{"formula": "Be-doped layered hexagonal ZnO (25% of cation sites, layers held flat)", "case": "epitaxially strained to the (0001) plane of the wurtzite phase at +2% biaxial strain, single Zn₃₆Be₁₂O₄₈ SQS", "xc": "r2SCAN+rVV10", "mean Bader charge of Zn [e]": 1.30, "mean Bader charge of Be [e]": 1.76, "mean Bader charge of O [e]": -1.42}
{"formula": "Cd-doped layered hexagonal ZnS (16.7% of cation sites, layers held flat)", "case": "σ = 0, single SQS configuration, Zn₄₀Cd₈S₄₈", "xc": "r2SCAN+rVV10", "mean Bader charge of Zn [e]": 1.00, "mean Bader charge of Cd [e]": 0.98, "mean Bader charge of S [e]": -1.00}
{"formula": "layered hexagonal (held flat) ZnO with In on 8.33% of the cation sites and compensating vacancies on 4.17% of the cation sites", "case": "stress-free, one quasi-random Zn42In4O48 cell", "xc": "r2SCAN+rVV10", "mean Bader charge of Zn [e]": 1.31, "mean Bader charge of In [e]": 1.88, "mean Bader charge of O [e]": -1.30}
{"formula": "Ca-doped zinc-blende ZnS (8.33% of cations replaced)", "case": "σ = 0, single SQS configuration, Zn₄₄Ca₄S₄₈", "xc": "r2SCAN+rVV10", "mean Bader charge of Zn [e]": 0.96, "mean Bader charge of Ca [e]": 1.50, "mean Bader charge of S [e]": -1.01}
{"formula": "cubic (B1) ZnO with 8.33% Li on the cation sublattice and 4.17% compensating vacancies on the O sublattice", "case": "σ = 0, single SQS configuration, Zn₄₄Li₄O₄₆", "xc": "r2SCAN+rVV10", "mean Bader charge of Zn [e]": 1.32, "mean Bader charge of Li [e]": 0.91, "mean Bader charge of O [e]": -1.34}